Relaxed structures from a DFT study of these cases:
- C on O's site with added H near the interface of amorphous HfO2 on amorphous InGaZn4O7
- C on O's site near the interface of amorphous HfO2 on amorphous InGaZn4O7

They can include metastable forms and reference structures, such as a clean host or a free molecule. Learned potentials proposed many of the starting structures, and made any amorphous part.

A periodic cell (CGa11HHf40In11O156Zn44, net moment 1 μB), relaxed in r2SCAN:
264
Lattice="11 0 0 0 11 0 0 0 26.5684" pbc="T T T"
O 4.384 8.593 0.138
O 10.939 7.101 0.554
O 2.938 6.459 0.665
In 1.463 2.508 0.839
O 6.766 8.954 0.918
O 9.708 9.483 0.873
Zn 7.33 7.094 1.114
Zn 0.142 10.775 1.055
O 6.17 5.533 1.319
Zn 5.905 1.773 1.425
O 1.272 4.466 1.475
Zn 2.853 8.352 1.451
O 1.857 9.953 1.459
O 5.163 10.961 1.519
In 7.983 10.498 1.588
O 10.853 1.564 2.024
Zn 4.424 6.011 1.965
Zn 3.318 0.051 2.135
Zn 10.156 7.92 2.17
O 7.803 1.431 2.309
O 2.623 1.852 2.464
Zn 5.527 9.133 2.507
O 5.408 3.216 2.583
O 8.895 4.124 2.667
Zn 6.92 4.354 2.7
Ga 9.297 2.36 2.769
O 8.416 7.254 2.782
O 4.229 7.793 2.875
Zn 1.474 5.177 3.211
O 3.456 5.404 3.594
O 0.115 6.518 3.638
O 7.035 9.956 3.576
Zn 0.985 1.842 3.706
In 3.738 3.202 3.729
O 10.249 9.194 3.889
O 3.982 10.596 3.999
In 9.043 5.709 4.11
Zn 5.781 0.233 4.387
O 1.722 3.521 4.432
Zn 8.202 8.697 4.442
O 9.959 1.894 4.513
O 7.091 4.886 4.623
Ga 3.611 7.029 4.603
O 2.192 8.367 4.556
Ga 0.402 7.98 4.736
Zn 10.134 10.958 4.702
O 5.034 2.067 5.039
O 1.266 0.307 5.087
Ga 2.735 10.044 5.156
Zn 6.369 3.371 5.485
O 8.277 7.213 5.661
O 5.044 7.378 5.709
O 10.054 4.97 5.845
Zn 1.051 4.7 5.893
Zn 9.568 3.077 6.106
Zn 6.531 6.15 6.094
O 8.887 10.413 6.085
O 2.398 6.106 6.192
O 5.991 10.832 6.385
O 0.107 7.984 6.548
Ga 1.195 1.371 6.632
O 7.773 2.425 6.736
Zn 4.691 1.319 6.777
Zn 5.33 8.962 6.793
Ga 7.672 0.503 6.928
O 0.479 3.021 6.924
O 5.362 4.512 6.892
O 3.269 9.482 6.878
In 9.482 6.609 7.294
Zn 10.2 9.608 7.337
O 2.865 1.127 7.386
Zn 3.718 5.34 7.446
Zn 2.038 7.736 7.44
O 0.103 0.336 7.706
O 7.663 5.536 7.951
In 6.608 3.666 8.428
O 6.271 8.33 8.393
O 5.244 2.028 8.516
Ga 2.684 10.479 8.475
O 7.674 0.26 8.738
Zn 0.676 3.944 8.711
O 10.78 5.684 8.66
O 9.404 8.46 8.735
O 3.448 6.904 8.774
O 1.462 9.118 8.834
O 2.641 4.17 8.885
Zn 3.339 2.381 9.208
Ga 0.257 1.019 9.425
Zn 5.77 0.53 9.614
In 6.767 6.511 9.575
Zn 4.578 8.319 9.65
O 4.2 10.256 9.621
O 2.057 0.81 9.818
O 10.716 2.677 9.814
In 7.716 9.357 9.816
H 1.287 7.188 9.871
O 5.424 4.923 10.044
In 10.92 9.122 10.281
O 10.06 0.03 10.379
Zn 8.306 1.352 10.436
O 7.39 3.11 10.415
In 3.403 5.519 10.42
Ga 10.292 5.87 10.41
O 0.786 7.202 10.709
O 8.443 6.175 10.829
O 6.267 8.084 10.916
O 6.94 0.003 11.108
O 4.075 2.151 11.053
Zn 5.619 3.356 11.388
In 3.338 0.057 11.536
O 9.091 8.872 11.492
Zn 8.574 4.226 11.57
O 3.79 7.344 11.552
C 10.572 4.597 11.786
Zn 10.704 2.655 11.863
O 1.535 9.899 11.901
Zn 2.143 8.108 12.145
O 2.599 4.725 12.17
Zn 9.413 10.634 12.293
O 9.068 1.555 12.359
Zn 2.738 2.724 12.412
Zn 8.306 7.376 12.49
Ga 5.221 8.033 12.565
O 4.745 9.822 12.605
O 1.042 1.834 12.994
Zn 6.425 10.822 12.962
Zn 0.743 5.419 13.083
O 5.221 3.967 13.222
O 6.546 7.02 13.398
O 3.725 0.979 13.469
O 8.229 4.117 13.546
O 1.448 7.17 13.66
Zn 1.04 10.899 13.713
Zn 3.608 4.983 13.84
O 6.571 1.608 13.854
Ga 8.29 2.296 13.907
Zn 6.559 5.1 13.941
O 9.49 6.721 13.92
O 10.228 9.975 13.91
Zn 10.756 8.114 14.304
O 7.196 9.573 14.273
O 2.946 3.184 14.436
O 4.513 8.158 14.626
Zn 4.082 10.275 14.584
Hf 4.821 2.218 14.714
O 10.992 4.321 14.768
O 2.195 9.734 14.866
Hf 1.12 2.687 15.022
O 9.352 1.545 15.217
Hf 9.295 5.272 15.331
Hf 2.578 7.721 15.389
Hf 8.76 10.307 15.403
O 3.067 5.759 15.507
Hf 6.526 7.837 15.516
O 0.981 0.849 15.639
O 7.254 5.892 15.617
O 4.761 0.66 16.03
O 5.062 3.764 16.074
O 0.642 7.875 16.106
O 8.19 3.761 16.224
O 8.455 8.352 16.157
O 7.552 0.452 16.562
O 10.28 9.964 16.637
O 1.848 3.276 16.845
Hf 1.335 10.267 16.883
O 5.372 6.557 17.015
O 5.848 9.092 16.98
O 9.791 6.012 17.14
Hf 8.747 2.079 17.228
Hf 3.369 4.622 17.2
O 2.914 8.748 17.152
Hf 6.597 4.708 17.374
Hf 10.127 8.002 17.478
Hf 5.847 0.05 17.673
O 1.955 0.671 18.114
O 10.245 3.494 18.081
Hf 4.47 7.902 18.187
O 10.152 1.002 18.305
O 7.237 2.839 18.329
O 2.979 6.232 18.383
Hf 0.902 2.277 18.531
O 4.892 4.261 18.536
O 0.402 9.325 18.63
O 7.669 5.796 18.754
O 8.782 8.633 18.94
O 7.47 0.246 19.031
O 4.721 9.859 18.968
O 5.082 1.474 19.216
O 2.312 3.793 19.231
Hf 9.56 5.102 19.193
O 0.252 6.782 19.311
Hf 9.334 10.589 19.58
O 5.617 7.402 19.839
Hf 4.182 3.211 20.114
Hf 1.815 5.649 20.128
Hf 7.193 1.97 20.318
Hf 7.651 7.662 20.3
O 8.634 3.615 20.386
Hf 1.065 8.763 20.4
O 0.618 1.977 20.529
O 2.386 10.295 20.59
Hf 4.347 10.948 20.564
O 2.711 7.543 20.69
O 10.927 4.644 20.758
O 8.966 1.104 20.854
O 8.959 6.374 20.955
O 5.891 3.391 21.126
O 10.858 10.322 21.051
O 3.327 1.647 21.198
O 3.559 4.969 21.225
O 8.33 9.496 21.295
O 6.148 0.501 21.443
Hf 9.995 2.725 21.579
Hf 4.68 7.341 21.684
Hf 1.572 0.708 21.86
O 4.703 9.414 21.891
O 10.943 7.95 22.066
O 6.699 7.954 22.167
O 1.386 5.891 22.34
Hf 10.194 5.874 22.495
O 7.851 2.513 22.685
O 5.742 5.854 22.655
Hf 6.587 10.01 22.715
O 1.706 3.192 22.937
Hf 9.883 9.843 22.859
O 10.82 1.12 22.958
Hf 6.532 4.039 22.992
O 1.594 9.698 23.018
O 10.286 3.914 23.221
Hf 2.923 4.619 23.163
O 3.57 7.274 23.382
O 8.266 5.457 23.464
Hf 1.539 7.679 23.459
O 4.61 3.448 23.636
O 8.274 10.856 23.568
O 2.359 0.955 23.798
O 8.835 8.232 23.78
Hf 7.096 7.053 24.105
O 5.714 0.572 24.243
Hf 0.516 2.441 24.497
O 10.953 6.7 24.487
O 6.054 8.869 24.51
Hf 7.748 1.479 24.659
O 10.754 9.67 24.76
Hf 4.055 1.851 24.862
Zn 9.122 4.116 24.919
O 2.449 5.651 24.864
O 7.165 3.547 24.99
Hf 1.823 10.402 25.023
O 9.531 2.07 25.127
O 5.587 6.088 25.265
O 2.126 8.382 25.289
Hf 3.899 7.135 25.482
O 2.382 2.901 25.568
Hf 9.838 8.081 25.647
O 10.972 4.085 25.749
O 3.651 -0.001 25.78
O 8.175 6.986 25.919
O 0.808 0.869 26.058
Hf 5.552 10.16 26.068
O 7.273 0.372 26.325
Zn 5.892 4.376 26.281
O 5.083 2.584 26.391
Hf 1.077 5.63 26.405

A periodic cell (CGa11HHf40In11O156Zn44, charge +1), relaxed in r2SCAN:
264
Lattice="11 0 0 0 11 0 0 0 26.5684" pbc="T T T"
O 4.405 8.608 0.076
O 2.958 6.46 0.618
O 10.953 7.129 0.568
In 1.472 2.551 0.835
O 6.762 8.972 0.915
O 9.695 9.504 0.903
Zn 0.099 10.828 1.03
Zn 7.318 7.111 1.112
O 6.147 5.556 1.32
Zn 2.84 8.384 1.343
O 1.866 10.006 1.255
Zn 5.868 1.798 1.44
O 1.288 4.508 1.452
O 5.164 10.977 1.52
In 7.964 10.519 1.605
O 10.829 1.595 2.014
Zn 4.391 6.015 1.961
Zn 3.298 0.065 2.093
Zn 10.141 7.938 2.189
O 7.757 1.454 2.321
O 2.589 1.855 2.466
Zn 5.516 9.155 2.492
O 5.342 3.244 2.588
O 8.867 4.132 2.646
Zn 6.889 4.339 2.671
Ga 9.267 2.368 2.764
O 8.393 7.272 2.787
O 4.174 7.843 2.808
Zn 1.43 5.207 3.195
O 3.405 5.464 3.619
O 7.011 9.966 3.589
Zn 0.942 1.846 3.707
In 3.682 3.225 3.741
O 0.083 6.536 3.657
O 10.217 9.197 3.911
O 3.924 10.62 3.974
In 8.997 5.715 4.086
Zn 5.731 0.255 4.362
O 1.665 3.546 4.404
O 9.912 1.888 4.511
Ga 3.561 7.135 4.522
Zn 8.185 8.719 4.481
O 7.045 4.858 4.587
O 2.141 8.41 4.578
Ga 0.364 7.987 4.778
Zn 10.099 10.952 4.752
O 1.212 0.33 5.129
O 4.96 2.095 5.07
Ga 2.702 10.085 5.18
Zn 6.319 3.372 5.503
O 8.15 7.191 5.672
O 4.956 7.443 5.658
O 9.974 4.983 5.827
Zn 0.982 4.728 5.86
Zn 6.414 6.196 5.92
Zn 9.502 3.091 6.08
O 8.906 10.363 6.156
O 2.27 6.085 6.346
O 5.994 10.849 6.35
O 10.982 7.962 6.561
Ga 1.114 1.407 6.659
O 7.74 2.402 6.745
Zn 5.293 9.01 6.743
Zn 4.589 1.228 6.761
Ga 7.671 0.476 6.933
O 0.41 3.071 6.894
O 5.442 4.654 6.922
O 3.333 9.682 6.882
In 9.405 6.596 7.278
O 2.767 1.21 7.443
Zn 3.719 5.371 7.444
Zn 10.251 9.615 7.496
O 10.942 0.505 7.776
Zn 1.617 7.381 7.803
O 7.864 5.365 8.19
O 6.278 8.258 8.306
In 6.604 3.602 8.418
O 5.207 2 8.471
Ga 2.556 10.454 8.472
Zn 0.789 3.979 8.608
O 10.988 5.817 8.575
O 7.626 0.19 8.744
O 2.749 4.181 8.835
O 9.367 8.372 8.797
O 1.246 9.132 8.78
O 3.37 6.92 8.923
Zn 3.305 2.344 9.175
Zn 4.594 8.332 9.433
Ga 0.165 1.236 9.468
Zn 5.691 0.49 9.553
In 6.785 6.396 9.61
O 4.102 10.227 9.593
O 1.95 0.78 9.841
In 7.634 9.277 9.754
O 5.401 4.852 10.062
Ga 10.284 5.965 10.271
O 7.326 2.946 10.402
C 0.163 3.074 10.378
O 10.08 0.119 10.482
Zn 8.191 1.169 10.526
In 3.353 5.46 10.466
In 10.902 9.084 10.478
H 1.158 3.252 10.794
O 6.071 7.941 10.819
O 10.296 4.138 10.889
O 8.506 6.041 10.928
O 3.982 2.135 11.046
O 6.754 10.913 11.093
O 0.424 7.074 11.187
Zn 5.561 3.29 11.385
O 8.928 8.85 11.449
Zn 8.422 4.106 11.527
In 3.276 10.986 11.523
Zn 10.682 1.711 11.924
O 1.565 9.721 11.885
O 2.194 4.64 12.107
O 3.775 6.817 12.125
Zn 2.133 7.902 12.129
Zn 2.698 2.69 12.418
O 8.893 1.407 12.482
Zn 8.396 7.309 12.519
Ga 5.225 7.929 12.542
O 4.618 9.65 12.545
Zn 8.816 10.385 12.579
Zn 6.108 10.975 12.953
O 1.142 1.586 13.095
Zn 0.599 5.536 13.071
O 5.117 4.05 13.159
O 3.925 0.882 13.428
O 6.63 7.088 13.438
O 8.242 4.088 13.458
Zn 3.475 5.132 13.624
O 9.695 6.56 13.787
O 1.486 7.177 13.789
Zn 1.034 10.702 13.756
O 6.519 1.747 13.874
Zn 6.531 5.087 13.866
O 10.247 9.884 13.908
Ga 8.265 2.293 14.045
O 7.411 9.888 13.984
O 2.92 3.144 14.366
Zn 10.786 8.067 14.391
O 10.948 4.212 14.48
Zn 4.087 10.248 14.642
Hf 4.787 2.267 14.748
O 4.584 8.222 14.767
O 2.213 9.72 14.946
Hf 1.103 2.622 15.018
O 9.449 1.522 15.255
Hf 9.287 5.165 15.268
Hf 8.817 10.284 15.439
O 3.13 5.737 15.456
Hf 2.627 7.698 15.46
O 7.274 5.809 15.561
Hf 6.494 7.739 15.594
O 1.008 0.84 15.764
O 8.448 8.318 16.022
O 4.757 0.699 16.071
O 8.188 3.632 16.119
O 5.077 3.784 16.081
O 0.703 7.833 16.192
O 7.554 0.454 16.507
O 10.318 9.885 16.696
O 1.843 3.304 16.793
O 9.782 5.954 17.01
O 5.442 6.591 17.016
O 5.931 9.113 17.017
Hf 1.367 10.249 16.969
Hf 3.381 4.637 17.167
O 2.963 8.792 17.211
Hf 8.769 2.015 17.282
Hf 6.633 4.679 17.368
Hf 10.183 7.915 17.521
Hf 5.877 0.082 17.67
O 10.251 3.46 18.047
O 2.03 0.657 18.196
Hf 4.52 7.952 18.213
O 10.237 0.962 18.299
O 7.299 2.926 18.34
O 3.005 6.267 18.327
Hf 0.949 2.264 18.503
O 4.923 4.312 18.512
O 7.722 5.825 18.699
O 0.46 9.249 18.715
O 8.786 8.661 18.892
O 7.577 0.38 18.955
O 4.778 9.898 18.995
O 0.176 6.631 19.129
O 5.147 1.516 19.214
O 2.343 3.826 19.173
Hf 9.591 5.078 19.157
Hf 9.379 10.591 19.604
O 5.653 7.409 19.842
Hf 4.221 3.262 20.093
Hf 1.817 5.67 20.075
Hf 7.244 2.027 20.345
Hf 7.692 7.678 20.279
O 8.674 3.648 20.409
O 0.664 2.022 20.508
Hf 1.172 8.894 20.506
Hf 4.419 0.02 20.584
O 2.741 7.558 20.647
O 10.962 4.662 20.749
O 2.461 10.385 20.684
O 9.015 1.144 20.848
O 8.989 6.388 20.929
O 5.922 3.456 21.11
O 10.899 10.402 21.076
O 3.398 1.722 21.211
O 3.534 4.956 21.21
O 8.378 9.521 21.27
O 6.226 0.529 21.43
Hf 10.052 2.757 21.576
Hf 4.717 7.389 21.691
Hf 1.623 0.828 21.905
O 4.771 9.455 21.88
O 10.983 7.961 22.04
O 6.753 7.97 22.152
O 1.405 5.902 22.322
Hf 10.206 5.899 22.477
O 5.739 5.894 22.649
O 7.839 2.542 22.675
Hf 6.665 10.018 22.695
O 1.683 3.119 22.88
Hf 9.965 9.886 22.899
O 10.838 1.156 22.975
Hf 6.533 4.079 22.993
O 1.531 9.704 23.046
Hf 2.885 4.575 23.129
O 10.299 3.951 23.222
O 8.277 5.49 23.448
O 3.596 7.379 23.376
Hf 1.555 7.672 23.478
O 4.606 3.474 23.621
O 8.326 10.897 23.553
O 2.41 0.934 23.827
O 8.879 8.272 23.782
Hf 7.135 7.088 24.105
O 5.738 0.614 24.237
Hf 0.494 2.466 24.524
O 10.958 6.724 24.494
O 6.12 8.915 24.487
Hf 7.751 1.504 24.649
O 2.445 5.689 24.794
O 10.753 9.736 24.83
Hf 4.076 1.874 24.864
Zn 9.121 4.156 24.916
O 7.172 3.576 24.984
O 9.529 2.109 25.14
Hf 1.845 10.413 25.09
O 5.625 6.111 25.248
O 2.114 8.379 25.311
Hf 3.929 7.136 25.446
O 2.385 2.955 25.532
O 10.97 4.127 25.746
Hf 9.852 8.116 25.67
O 3.687 0.038 25.8
O 8.19 7.018 25.924
Hf 5.58 10.185 26.049
O 0.815 0.93 26.058
O 7.298 0.384 26.317
Zn 5.903 4.402 26.276
O 5.089 2.618 26.398
Hf 1.088 5.673 26.375

A periodic cell (CGa11HHf40In11O156Zn44, charge +1), relaxed in r2SCAN:
264
Lattice="11 0 0 0 11 0 0 0 26.5684" pbc="T T T"
O 4.382 8.623 0.154
O 10.95 7.115 0.559
O 2.953 6.469 0.663
In 1.478 2.506 0.841
O 6.781 8.959 0.906
O 9.714 9.492 0.874
Zn 0.155 10.777 1.047
Zn 7.355 7.102 1.122
O 6.187 5.546 1.313
Zn 5.929 1.785 1.409
O 1.291 4.463 1.472
Zn 2.854 8.357 1.464
O 1.867 9.964 1.463
O 5.189 10.973 1.533
In 7.989 10.5 1.594
O 10.871 1.557 2.025
Zn 4.436 6.005 1.96
Zn 3.337 0.048 2.133
Zn 10.16 7.92 2.177
O 7.812 1.421 2.347
O 2.647 1.851 2.456
Zn 5.547 9.113 2.501
O 5.435 3.228 2.57
O 8.934 4.11 2.667
Zn 6.962 4.356 2.665
Ga 9.318 2.345 2.781
O 8.431 7.238 2.802
O 4.24 7.784 2.873
Zn 1.489 5.144 3.22
O 3.469 5.392 3.595
O 0.131 6.471 3.649
O 7.057 9.916 3.576
Zn 1.012 1.819 3.694
In 3.762 3.196 3.713
O 10.272 9.145 3.899
O 4.007 10.579 3.989
In 9.078 5.689 4.124
Zn 5.813 0.225 4.34
O 1.748 3.491 4.45
O 9.985 1.859 4.522
O 2.199 8.343 4.545
Zn 8.224 8.669 4.489
O 7.127 4.862 4.594
Ga 3.617 7.022 4.592
Ga 0.421 7.928 4.745
Zn 10.156 10.919 4.687
O 5.061 2.047 5.01
O 1.284 0.268 5.056
Ga 2.761 10.012 5.14
Zn 6.408 3.338 5.424
O 8.289 7.159 5.713
O 5.058 7.362 5.694
Zn 1.07 4.671 5.911
O 10.071 4.937 5.876
Zn 6.548 6.144 6.023
O 8.885 10.336 6.046
Zn 9.592 3.044 6.109
O 2.408 6.095 6.203
O 6.027 10.817 6.359
Ga 1.19 1.348 6.58
O 0.104 7.891 6.551
Zn 4.685 1.265 6.72
O 7.79 2.389 6.714
Zn 5.393 8.96 6.716
O 5.437 4.536 6.838
O 3.343 9.471 6.847
Ga 7.712 0.47 6.892
O 0.489 2.988 6.939
O 2.857 1.1 7.339
Zn 10.226 9.535 7.295
Zn 3.756 5.292 7.368
In 9.514 6.521 7.369
Zn 1.983 7.651 7.516
O 0.005 0.345 7.605
O 7.737 5.445 8.098
O 6.372 8.291 8.346
In 6.61 3.612 8.362
Ga 2.697 10.449 8.406
O 5.241 1.989 8.458
O 7.717 0.227 8.712
Zn 0.713 3.87 8.723
O 2.702 4.125 8.721
O 9.415 8.41 8.707
O 1.408 9.16 8.707
O 10.807 5.58 8.762
O 3.478 6.906 8.791
Zn 3.326 2.334 9.149
Ga 0.232 0.923 9.323
Zn 4.668 8.311 9.404
Zn 5.744 0.501 9.557
O 4.201 10.213 9.557
In 6.856 6.378 9.697
In 7.703 9.295 9.726
O 2.033 0.78 9.763
O 10.669 2.588 9.827
O 5.377 4.85 10.03
In 10.947 8.97 10.23
In 3.318 5.481 10.321
Zn 8.231 1.254 10.391
O 7.346 3.015 10.356
O 10.155 10.928 10.43
Ga 10.609 5.773 10.59
O 0.693 7.239 10.937
O 5.97 7.84 10.863
O 4.072 2.055 11.002
O 8.678 5.965 10.979
O 6.865 10.895 11.054
Zn 5.554 3.305 11.338
O 1.929 4.229 11.416
O 8.915 8.786 11.438
Zn 8.369 4.143 11.521
In 3.352 10.936 11.488
Zn 10.722 2.082 11.691
C 0.622 4.643 11.889
O 1.644 9.789 11.928
O 3.666 6.621 12.202
Zn 2.073 7.916 12.159
Zn 9.3 10.495 12.25
O 8.973 1.477 12.302
Zn 2.693 2.567 12.316
H 0.081 3.773 12.307
Zn 8.402 7.303 12.564
Ga 5.131 7.842 12.606
O 4.691 9.651 12.552
Zn 6.346 10.742 12.923
O 1.017 1.689 12.993
O 5.197 4.019 13.143
O 3.725 0.916 13.446
O 8.283 4.064 13.434
O 6.612 7.009 13.402
Zn 0.462 5.704 13.515
Zn 3.623 5.154 13.706
Zn 1.08 10.784 13.697
O 6.513 1.617 13.774
Ga 8.253 2.257 13.886
Zn 6.596 5.068 13.907
O 1.419 7.35 13.867
O 10.197 9.984 13.866
O 9.653 6.64 13.963
O 2.898 3.304 14.167
O 7.176 9.596 14.27
Zn 10.735 8.223 14.503
Hf 4.78 2.247 14.642
Zn 4.088 10.258 14.599
O 4.534 8.168 14.68
O 10.859 4.24 14.875
Hf 1.13 2.703 14.961
O 2.203 9.771 14.978
O 9.31 1.502 15.178
Hf 8.742 10.324 15.384
Hf 9.256 5.279 15.506
O 3.033 5.766 15.455
Hf 2.604 7.751 15.521
Hf 6.514 7.844 15.54
O 7.244 5.872 15.6
O 0.981 0.909 15.659
O 4.764 0.715 16.004
O 5.008 3.78 16.004
O 8.489 8.319 16.105
O 8.143 3.716 16.171
O 0.679 7.863 16.262
O 7.528 0.453 16.536
O 10.297 9.96 16.575
O 1.887 3.293 16.753
Hf 1.337 10.348 16.933
O 5.355 6.593 16.997
O 5.868 9.122 16.99
Hf 8.72 2.051 17.231
Hf 3.354 4.661 17.158
O 9.796 6.052 17.244
O 2.924 8.848 17.256
Hf 6.552 4.683 17.367
Hf 10.134 8.065 17.547
Hf 5.839 0.098 17.669
O 10.209 3.518 18.049
O 1.987 0.759 18.134
Hf 4.493 7.943 18.224
O 10.171 1.022 18.265
O 7.227 2.867 18.314
O 2.978 6.287 18.329
Hf 0.897 2.345 18.505
O 4.865 4.269 18.495
O 7.615 5.745 18.711
O 0.304 9.48 18.688
O 8.721 8.704 18.919
O 7.51 0.328 18.99
O 4.779 9.894 18.993
O 5.086 1.505 19.212
O 2.293 3.857 19.17
Hf 9.477 5.082 19.218
O 0.332 6.966 19.358
Hf 9.372 10.63 19.589
O 5.646 7.441 19.857
Hf 4.164 3.246 20.101
Hf 1.827 5.717 20.101
Hf 7.185 1.991 20.327
Hf 7.651 7.763 20.347
O 8.615 3.634 20.392
Hf 1.064 8.793 20.41
O 0.617 2.025 20.505
O 2.393 10.339 20.573
Hf 4.347 10.989 20.567
O 10.919 4.708 20.72
O 2.758 7.592 20.657
O 8.977 1.145 20.848
O 8.956 6.426 20.91
O 5.877 3.432 21.103
O 10.871 10.369 21.084
O 3.321 1.695 21.187
O 3.542 4.99 21.194
O 8.348 9.543 21.297
O 6.154 0.535 21.44
Hf 10.006 2.753 21.585
Hf 4.679 7.409 21.698
Hf 1.572 0.742 21.848
O 4.693 9.472 21.916
O 10.934 7.998 22.079
O 6.697 8.022 22.196
O 1.389 5.947 22.315
Hf 10.195 5.922 22.473
O 5.735 5.901 22.642
O 7.836 2.546 22.672
Hf 6.565 10.075 22.762
O 10.824 1.177 22.948
O 1.708 3.245 22.945
Hf 9.881 9.886 22.879
Hf 6.527 4.084 22.971
O 1.62 9.726 23.013
Hf 2.928 4.673 23.148
O 10.285 3.966 23.202
O 8.265 5.513 23.423
O 3.561 7.296 23.38
Hf 1.529 7.713 23.475
O 4.611 3.489 23.626
O 8.275 10.909 23.575
O 2.363 0.992 23.786
O 8.823 8.287 23.802
Hf 7.098 7.088 24.117
O 5.72 0.59 24.233
Hf 0.526 2.479 24.499
O 10.944 6.728 24.478
O 6.037 8.895 24.529
Hf 7.747 1.53 24.672
O 10.774 9.69 24.759
Hf 4.056 1.891 24.855
Zn 9.131 4.168 24.902
O 2.442 5.687 24.858
O 7.18 3.604 24.97
Hf 1.84 10.434 25.015
O 9.535 2.11 25.114
O 5.588 6.12 25.261
O 2.136 8.415 25.295
Hf 3.901 7.169 25.487
O 2.394 2.927 25.575
O 10.975 4.117 25.736
Hf 9.844 8.102 25.655
O 3.66 0.04 25.782
O 8.191 6.986 25.918
O 0.811 0.892 26.049
Hf 5.552 10.187 26.085
O 7.274 0.412 26.337
Zn 5.904 4.407 26.269
O 5.117 2.603 26.37
Hf 1.089 5.643 26.415
